Simulation summary

When a neutral palladium vacancy (11-fold site) in SrPd$_6$Sb$_4$ [No. 187] (cell size N$_{atoms}$ = 33) is calculated with LAK, the electronic density of states near the Fermi level (within about 0.4 eV) is 0.437 states/eV per atom.

We ran DFT-r2SCAN on a substitutional silver impurity at the gold site in Be$_{12}$Au [No. 139] (substituted fraction x = 1/4) and found that its electronic density of states near the Fermi level (within about 0.4 eV) is 0.230 states/eV per atom.

We ran DFT-r2SCAN on BaLaTi$_2$O$_6$ [No. 123] and found that its electronic density of states near the Fermi level (within about 0.4 eV) is 0.281 states/eV per atom.

We ran rVV10 on a neutral calcium-on-palladium antisite defect (site 2 of 2) in CaYPd$_6$ [No. 187] (cell size N$_{atoms}$ = 24) and found that its electronic density of states near the Fermi level (within about 0.4 eV) is 0.389 states/eV per atom.

When a neutral Cu-on-Mo antisite (next to 9 Al and 3 Cu) in Mo2CuAl9 [P312] (36-atom cell) is calculated with DFT-r2SCAN, the electronic density of states near the Fermi level (within about 0.4 eV) is 0.320 states/eV per atom.

We ran MVS on a neutral Ba-on-Mg antisite in Ba2SrMgO [P4/mmm] (30-atom cell) and found that its electronic density of states near the Fermi level (within about 0.4 eV) is 0.747 states/eV per atom.

When PtPb$_2$ [No. 140] is calculated with DFT-HSE06, the electronic density of states near the Fermi level (within about 0.4 eV) is 0.420 states/eV per atom.

When a substitutional cobalt impurity at the platinum site in Ba$_6$PtNi [No. 163] (substituted fraction x = 1/4) is calculated with SCAN+rVV10, the electronic density of states near the Fermi level (within about 0.4 eV) is 0.850 states/eV per atom.

We ran AM05 on a substitutional molybdenum impurity at the chromium site in Ta$_3$W$_4$Cr [No. 123] (substituted fraction x = 1/4) and found that its electronic density of states near the Fermi level (within about 0.4 eV) is 0.570 states/eV per atom.

We ran r²SCAN+SOC on a substitutional gallium impurity at the indium site in MgZr$_2$In [No. 123] (substituted fraction x = 1/8) and found that its electronic density of states near the Fermi level (within about 0.4 eV) is 0.774 states/eV per atom.

We ran LAK on HfAl$_3$ (hafnium trialuminide) [No. 69] and found that its electronic density of states near the Fermi level (within about 0.4 eV) is 0.311 states/eV per atom.

When a neutral platinum vacancy (site 5 of 5) in Pt$_5$SSe$_8$Te [No. 156] (cell size N$_{atoms}$ = 45) is calculated with rVV10, the electronic density of states near the Fermi level (within about 0.4 eV) is 0.354 states/eV per atom.

When CoCuSn$_2$ [No. 187] is calculated with r²SCAN-L, the electronic density of states near the Fermi level (within about 0.4 eV) is 0.713 states/eV per atom.

When a neutral cobalt-on-titanium antisite defect (next to 10 Al and 2 Co) in Ti$_3$CoAl$_8$ [No. 10] (cell size N$_{atoms}$ = 24) is calculated with DFT-PBEsol, the electronic density of states near the Fermi level (within about 0.4 eV) is 0.540 states/eV per atom.

We ran DFT-r2SCAN on a substitutional silver impurity at the tantalum site in TaSi$_2$ (tantalum disilicide) [No. 153] (substituted fraction x = 1/9) and found that its electronic density of states near the Fermi level (within about 0.4 eV) is 0.289 states/eV per atom.

When cubic rhenium trioxide is calculated with HSEsol, the electronic density of states near the Fermi level (within about 0.4 eV) is 0.205 states/eV per atom.

When P substituting for S in Nb5S4 [I4/m] (1 in 12) is calculated with DFT-PBEsol, the electronic density of states near the Fermi level (within about 0.4 eV) is 0.486 states/eV per atom.

We ran DFT-HSE06 on Al substituting for Si (site 1 of 4) in Ge5Si4C [Imm2] (1 in 20) and found that its electronic density of states near the Fermi level (within about 0.4 eV) is 0.082 states/eV per atom.

We ran DFT-HSE06 on a neutral gold-on-tin antisite defect in Pt$_6$AuSn [No. 123] (cell size N$_{atoms}$ = 32) and found that its electronic density of states near the Fermi level (within about 0.4 eV) is 0.697 states/eV per atom.

We ran DFT-HSE06 on Mg4Ag3Ga [P4/mmm] (remark: doubtful) and found that its electronic density of states near the Fermi level (within about 0.4 eV) is 0.246 states/eV per atom.

We ran r²SCAN+SOC on a neutral tungsten vacancy in Ti$_4$WC$_4$N [No. 166] (cell size N$_{atoms}$ = 40) and found that its electronic density of states near the Fermi level (within about 0.4 eV) is 0.253 states/eV per atom.

We ran HISS on Hf$_2$Au$_2$In [No. 136] and found that its electronic density of states near the Fermi level (within about 0.4 eV) is 0.389 states/eV per atom.

We ran DFT-r2SCAN on a substitutional nickel impurity at the arsenic site in SrFe$_2$NAs [No. 63] (substituted fraction x = 1/6) and found that its electronic density of states near the Fermi level (within about 0.4 eV) is 0.558 states/eV per atom, its near-E$_F$ spin polarization is -24.27 %, its total spin moment m$_s$ of the cell is 39 μ_B and its maximum atom-resolved spin moment is 2.973 μ_B.

When Sc substituting for Zr (6-fold site) in Zr10FeSb5 [C2] (1 in 20) is calculated with DFT-r2SCAN, the electronic density of states near the Fermi level (within about 0.4 eV) is 0.707 states/eV per atom, the near-E$_F$ spin polarization is -2.04 % and the maximum atom-resolved spin moment is 2.632 μ_B.

We ran DFT-r2SCAN on a substitutional erbium impurity at the yttrium site (next to 1 Ga and 7 Zn) in Y$_4$Zn$_3$Ga [No. 166] (25% Er doping) and found that its electronic density of states near the Fermi level (within about 0.4 eV) is 0.954 states/eV per atom, its near-E$_F$ spin polarization is -29.59 %, its total spin moment m$_s$ of the cell is 3.008 μ_B and its maximum atom-resolved spin moment is 2.792 μ_B.

When ordered Si$_{0.5}$Ge$_{0.125}$Sn$_{0.375}$ [No. 25] is calculated with optPBE-vdW, the electronic density of states near the Fermi level (within about 0.4 eV) is 0.072 states/eV per atom.

When InB$_3$P$_2$As$_2$ [No. 38] is calculated with GAM, the electronic density of states near the Fermi level (within about 0.4 eV) is 0.035 states/eV per atom.

We ran DFT-PBEsol on Se substituting for C in hexagonal WC [P-6m2] (1 in 18) and found that its electronic density of states near the Fermi level (within about 0.4 eV) is 0.124 states/eV per atom.

We ran DFT-PBEsol on Pt2Pd [I4/mmm] and found that its electronic density of states near the Fermi level (within about 0.4 eV) is 1.553 states/eV per atom.

When Zr substituting for Hf in rock-salt HfN [Fm-3m] (1 in 27) is calculated with DFT-PBEsol, the electronic density of states near the Fermi level (within about 0.4 eV) is 0.283 states/eV per atom.

We ran rVV10 on As substituting for S (site 1 of 7) in Ta2Sn2S7Se [P3m1] (1 in 28) and found that its electronic density of states near the Fermi level (within about 0.4 eV) is 0.358 states/eV per atom.

We ran DFT-r2SCAN on Y$_3$GaO [No. 221] and found that its electronic density of states near the Fermi level (within about 0.4 eV) is 0.581 states/eV per atom.